DFT results

B1 magnesium oxide, Ga incorporated on the Mg sublattice next to B incorporated on the Mg sublattice, q = +1, S = 1/2, approximate Cs symmetry
functional: PBEsol on HSE06 geometries
remark: this charge is never the stable one
net unpaired spin on all boron atoms combined: 0.53 electrons
net unpaired spin on all gallium atoms combined: 0.01 electrons
net unpaired spin on all magnesium atoms combined: 0.13 electrons
net unpaired spin on all oxygen atoms combined: 0.33 electrons

p(2×2)-reconstructed clean Si(100) with buckled dimers, one impact of a neutral 25 eV Kr atom, incidence along the surface normal, lateral distance 1.79 Å to an Si atom at the top and 0.84 Å to an Si atom 1.4 Å below the top, slab temperature 0 K
functional: r²SCAN+rVV10 on r²SCAN geometries
remark: not checked against measurements; not converged with the k-mesh; one trajectory, not a mean
residual energy change ΔE (relaxed slab and departed species at rest minus unperturbed slab and free projectile): 2.09 eV